Calculated properties

With transition-state theory on ωB97M-V//r2SCAN+rVV10, we obtain for the ligand transfer F* + Al(CH3)3 → CH3* + AlF(CH3)2, which hands CH3 to a top Al atom (originally bonded to 6 F) on 6-fold site of α-AlF3(01-12) (simulation cell with a 1.92 nm² cross-section parallel to the surface) (remark: r2SCAN+rVV10 missed its lab check on barriers; a higher saddle may lie on the way; a lower path may exist; much of the barrier may be the way back from a partly reacted state; the products lie above the transition state; the saddle may be that of another motion) a log10 of the rate of crossing the barrier in s⁻¹ (from the gas at 1 Torr, per free site, 350 °C) of 0.6, a log10 of the rate constant of crossing the barrier in s⁻¹ (from the adsorbed state, 150 °C) of -5.1, a log10 of the rate constant of crossing the barrier in s⁻¹ (from the adsorbed state, 250 °C) of -1.5 and a log10 of the rate constant of crossing the barrier in s⁻¹ (from the adsorbed state, 350 °C) of 1.0.
With transition-state theory on r2SCAN+rVV10, we obtain for the reaction Si2H6(g) + H* → SiH3* + SiH4(g) (exchange with a surface group; the molecule's Si atom gives one of its own H atoms to the leaving group, and takes the surface's) at a surface Ge atom on hydrogen-passivated germanium (110) surface (cell cross-section 1.36 nm² parallel to the surface) (remark: not checked against measurements) a log10 of the rate of crossing the barrier in s⁻¹ (from the gas at 1 Torr, per free site, 300 °C) of -10.4, a log10 of the rate of crossing the barrier in s⁻¹ (from the gas at 1 Torr, per free site, 400 °C) of -8.4, a log10 of the rate of crossing the barrier in s⁻¹ (from the gas at 1 Torr, per free site, 500 °C) of -6.9, a log10 of the rate constant of crossing the barrier in s⁻¹ (from the adsorbed state, 300 °C) of -2.0, a log10 of the rate constant of crossing the barrier in s⁻¹ (from the adsorbed state, 400 °C) of 0.2 and a log10 of the rate constant of crossing the barrier in s⁻¹ (from the adsorbed state, 500 °C) of 1.8.
Calculations on the etch step (*N)3SiF + H2O(g) → (*N)2SiF(OH) + *NH (H2O breaking the Si-N back bond) on amorphous Si3N4 with 4.3 NH2 and 4.3 NH per nm² (at the Si that starts bonded to F at 1.61, N at 1.74, N at 1.74 and N at 1.75 Å, whose 1.74 Å bond breaks, 1.16 nm² cell) with transition-state theory on HSE06-D3(BJ)//r2SCAN+rVV10 (remark: r2SCAN+rVV10 missed its lab check on barriers; a lower path may exist; its edge-sharing tetrahedra may be unusually reactive; one patch of a glass that a learned potential made; one site of one small amorphous model; the surface is metastable, as it has a lower form) yield a log10 of the rate of crossing the barrier in s⁻¹ (from the gas at 1 Torr, per free site, 25 °C) of -25.8, a log10 of the rate of crossing the barrier in s⁻¹ (from the gas at 1 Torr, per free site, 250 °C) of -13.9, a log10 of the rate of crossing the barrier in s⁻¹ (from the gas at 1 Torr, per free site, 600 °C) of -7.4, a log10 of the rate constant of crossing the barrier in s⁻¹ (from the adsorbed state, 25 °C) of -24.9, a log10 of the rate constant of crossing the barrier in s⁻¹ (from the adsorbed state, 250 °C) of -9.2 and a log10 of the rate constant of crossing the barrier in s⁻¹ (from the adsorbed state, 600 °C) of -0.9.
Calculations on the reaction GeH4(g) → GeH3* + H* (dissociative adsorption; GeH3 goes to the Ge atom and H to the Si atom) at the two atoms of one dimer (bare Si and bare Ge) on 2×1-reconstructed clean Si(001) (cell cross-section 2.36 nm² parallel to the surface) with transition-state theory on HSE06-D3(BJ)//r2SCAN+rVV10 (remark: r2SCAN+rVV10 missed its lab check on barriers) yield a log10 of the rate of crossing the barrier in s⁻¹ (from the gas at 1 Torr, per free site, 400 °C) of 3.4, a log10 of the rate of crossing the barrier in s⁻¹ (from the gas at 1 Torr, per free site, 600 °C) of 3.3, a log10 of the rate of crossing the barrier in s⁻¹ (from the gas at 1 Torr, per free site, 800 °C) of 3.4, a log10 of the rate of crossing the barrier in s⁻¹ (from the gas at 1 Torr, per free site, 1000 °C) of 3.4, a log10 of the rate constant of crossing the barrier in s⁻¹ (from the adsorbed state, 400 °C) of 8.7 and a log10 of the rate constant of crossing the barrier in s⁻¹ (from the adsorbed state, 600 °C) of 9.6.
Calculations on the etch step PF3(g) → F (on 1 Ti) + PF2 (on 1 O and 1 Ti) (PF3 breaking its P-F bond) on clean rutile TiO2(110) surface (simulation cell with a 1.15 nm² cross-section parallel to the surface) with transition-state theory on HSE06-D3(BJ)//r2SCAN+rVV10 (remark: not checked against measurements; sensitive to the slab's thickness) yield a log10 of the rate of crossing the barrier in s⁻¹ (from the gas at 1 Torr, per free site, 25 °C) of -5.2, a log10 of the rate of crossing the barrier in s⁻¹ (from the gas at 1 Torr, per free site, 250 °C) of -2.5, a log10 of the rate of crossing the barrier in s⁻¹ (from the gas at 1 Torr, per free site, 600 °C) of -0.8, a log10 of the rate constant of crossing the barrier in s⁻¹ (from the adsorbed state, 25 °C) of -3.3, a log10 of the rate constant of crossing the barrier in s⁻¹ (from the adsorbed state, 250 °C) of 3.3 and a log10 of the rate constant of crossing the barrier in s⁻¹ (from the adsorbed state, 600 °C) of 6.9.
With transition-state theory on rev-vdW-DF2//r2SCAN+rVV10, we obtain for the etch step (*Ge)(*Si)(*SiH)SiF + HF(g) → (*Ge)(*SiH)SiF2 + *SiH (HF breaking the Si-Si back bond; Ge in place of one of the site's Si neighbours) on Si(100)-(2×1), with one H on each dimer atom (1.18 nm² cell) (remark: r2SCAN+rVV10 missed its lab check on barriers) a log10 of the rate of crossing the barrier in s⁻¹ (from the gas at 1 Torr, per free site, 25 °C) of -15.8, a log10 of the rate of crossing the barrier in s⁻¹ (from the gas at 1 Torr, per free site, 250 °C) of -7.7, a log10 of the rate of crossing the barrier in s⁻¹ (from the gas at 1 Torr, per free site, 600 °C) of -3.3, a log10 of the rate constant of crossing the barrier in s⁻¹ (from the adsorbed state, 25 °C) of -11.4, a log10 of the rate constant of crossing the barrier in s⁻¹ (from the adsorbed state, 250 °C) of -1.2 and a log10 of the rate constant of crossing the barrier in s⁻¹ (from the adsorbed state, 600 °C) of 4.2.
Calculations on the reaction PH3(g) + H* → PH2* + H2(g) (exchange with a surface group; the two bonds swap partners) at a surface Si atom on H/Si(001)-(2×1) with one subsurface P atom under the active site (cell cross-section 2.36 nm² parallel to the surface) with transition-state theory on rev-vdW-DF2//r2SCAN+rVV10 (remark: not checked against measurements) yield a log10 of the rate of crossing the barrier in s⁻¹ (from the gas at 1 Torr, per free site, 400 °C) of -8.4, a log10 of the rate of crossing the barrier in s⁻¹ (from the gas at 1 Torr, per free site, 600 °C) of -5.6, a log10 of the rate of crossing the barrier in s⁻¹ (from the gas at 1 Torr, per free site, 800 °C) of -3.7 and a log10 of the rate of crossing the barrier in s⁻¹ (from the gas at 1 Torr, per free site, 1000 °C) of -2.4.
With transition-state theory on HSE06-D3(BJ)//r2SCAN+rVV10 with a ωB97M-V cluster correction, we obtain for the etch step (*O)3Si(CH3) + HF(g) → (*O)3SiF + CH4(g) (HF replacing CH3) on hydroxylated α-cristobalite SiO2(101) (4.9 OH/nm², single silanols) (computational cell spanning 1.63 nm² in the surface plane) (remark: r2SCAN+rVV10 missed its lab check on barriers) a log10 of the rate of crossing the barrier in s⁻¹ (from the gas at 1 Torr, per free site, 25 °C) of -25.7, a log10 of the rate of crossing the barrier in s⁻¹ (from the gas at 1 Torr, per free site, 250 °C) of -13.7, a log10 of the rate of crossing the barrier in s⁻¹ (from the gas at 1 Torr, per free site, 600 °C) of -7.2, a log10 of the rate constant of crossing the barrier in s⁻¹ (from the adsorbed state, 25 °C) of -24.7, a log10 of the rate constant of crossing the barrier in s⁻¹ (from the adsorbed state, 250 °C) of -8.7 and a log10 of the rate constant of crossing the barrier in s⁻¹ (from the adsorbed state, 600 °C) of -0.2.
With transition-state theory on r2SCAN+rVV10, we obtain for the reaction Al(CH3)3(g) + H* → Al(CH3)2* + CH4(g) (exchange with a surface group; the two bonds swap partners) at a surface C atom on hydrogen-covered (000-1) surface of 4H-SiC (calculated in a cell of 0.98 square nanometers) (remark: not checked against measurements) a log10 of the rate of crossing the barrier in s⁻¹ (from the gas at 1 Torr, per free site, 1100 °C) of -3.7, a log10 of the rate of crossing the barrier in s⁻¹ (from the gas at 1 Torr, per free site, 1350 °C) of -3.1, a log10 of the rate of crossing the barrier in s⁻¹ (from the gas at 1 Torr, per free site, 1600 °C) of -2.6, a log10 of the rate constant of crossing the barrier in s⁻¹ (from the adsorbed state, 1100 °C) of 6.1 and a log10 of the rate constant of crossing the barrier in s⁻¹ (from the adsorbed state, 1350 °C) of 6.8.